{"formula": "Ge (germanium)", "sg": "Fd-3m", "case": "Pd interstitial at the (111) CTB, charge 0, relative to its lowest site in the bulk", "xc": "PBEsol on rescaled r²SCAN geometries (VASP)", "remark": "not checked against measurements; the reference site may not be converged", "site energy (1.4 Å from the fault's middle, beside 6 Ge) [eV]": -0.074}